At the PBEsol level, the band of the O-H stretch of OH bonded to Si (2 modes per cell) at the reacting site after the step O-H* + O-HfCl3* → (O)2HfCl2* + HCl (earlier: HfCl4 binds at O-H and loses Cl as HCl) on amorphous SiO2 with a surface OH density of 4.1 nm⁻² (simulation cell of 1.5 nm²) (remark: one small patch, and a learned potential made the glass; the product may have lower forms) shows an average length of the bonds undergoing the stretching vibration of 0.971 Å.

At the r²SCAN+rVV10 level, the band of the symmetric Si-Cl stretch of Cl bonded to Si (one mode per cell) at the reacting site after the step SiH2Cl2(g) → SiHCl2* + H* (at neighbouring atoms of two dimers in one row (bare Ge and bare Ge)) on clean Si(001)-2×1 (2.4 nm² cell) (remark: the product may have lower forms) shows an average length of the bonds undergoing the stretching vibration of 2.054 Å, a Cartesian spring constant between the bonded atoms along the internuclear axis of 14.4 eV/Å² and a proportion of the band due to the named motion of 75 %.